Computed values

Formula; System; Functional; Remark; Result
(121)-oriented twin boundary within monoclinic HfO₂; -; DFT-PBEsol; not checked against measurements; grain boundary energy 1.397 J/m²
gas-phase protolysis Rh(Me-amd)(CO)2 + HCOOH → Rh(HCOO)(CO)2 + HMe-amd; HMe-amd: N,N'-dimethylacetamidine, Me-amd: N,N'-dimethylacetamidinate; ωB97X-D3(BJ); -; "activation entropy at 298 K and 1 bar (from separated reactants, singlet path) -193.2 J/(mol K); zero-point contribution to the activation enthalpy (from separated reactants, singlet path) 2.4 kJ/mol"
an isolated pair of neutral Sr and Ir atoms; lowest electronic state found, the interaction energy over the bare nuclei's repulsion; scalar-relativistic r2SCAN; "not checked against measurements; lacks spin-orbit coupling, which matters here"; "screening function (1.1 Å apart) 0.00369; screening function (1.2 Å apart) 0.00248; screening function (1.3 Å apart) 0.00164; screening function (1.4 Å apart) 0.00105; screening function (1.5 Å apart) 0.000642; screening function (1.6 Å apart) 0.000361"
the gas-phase dissociation SiMe2(OMe)⁺ → SiMe2⁺ + OCH3; -; ωB97M-V//ωB97X-D3(BJ); not checked against measurements; dissociation energy at 0 K 5.50 eV